DFT results

compound  space group  system  functional  result
AuIr5S8  F-43m  197Au Mössbauer spectrum  r2SCAN meta-GGA  quadrupole splitting ΔEQ of Au 0.00 mm/s
CsCaYF6 (cesium calcium yttrium fluoride)  Imma, #74  -  r2SCAN shifted to the HSE06 gap  direct absorption edge (α = 1 μm⁻¹) 8.18 eV; theoretical absorption onset relative to the band gap 0.21 eV; direct absorption edge (α = 10 μm⁻¹) 9.57 eV; direct-transition absorption coefficient α(589 nm) 0.00 per μm; ideal solar cell efficiency for a 0.5 μm thick absorber with direct absorption only 0.0 %
Ti3Ni intermetallic  Pm-3n, #223  -  r2SCAN meta-GGA  real relative permittivity (n² − k²) at 633 nm -10; ε2 at 633 nm 29
NdNi2Sb2  I4/mmm  -  r2SCAN meta-GGA  real relative permittivity (n² − k²) at 633 nm -0.32; ε2 at 633 nm 16